- tetragonal BaAu₂O₄ [I4₁/a]: r²SCAN ε_inf 5.84, lattice contribution to the permittivity ε_latt 4.30, RI 2.42, n_max − n_min 0.354, R (below E_g) 0.172, electronic polarizability 15.8 Å³ per formula unit
- rhombohedral Zn₅TeSe₄ [R3m]: HSE ε_inf 6.35, RI 2.52, n_max − n_min 0.009, R (below E_g) 0.187, electronic polarizability 36.5 Å³ per formula unit
- rhombohedral Sb₂S₃ [R3̄m]: r²SCAN and r²SCAN+rVV10 ε_inf 15.8, lattice contribution to the permittivity ε_latt 132, RI 3.98, n_max − n_min 1.257, R (below E_g) 0.358, electronic polarizability 24.2 Å³ per formula unit [observed: Sb2S3 (Pnma): electronic permittivity 7.2 (in the basal plane, 320 K, infrared reflectance); Sb2S3 (amorphous): refractive index 3.148 (at 633 nm, ellipsometry); Sb2S3 (stibnite, Pnma): size of the birefringence 0.22 (single crystal, at 656 nm, difference of two measured principal indices)]
- monoclinic Y₂NiPdO₆ [P2₁/c]: r²SCAN+U and HSE06 ε_inf 5.86, lattice contribution to the permittivity ε_latt 9.79, RI 2.42, n_max − n_min 0.081, R (below E_g) 0.172, electronic polarizability 16.7 Å³ per formula unit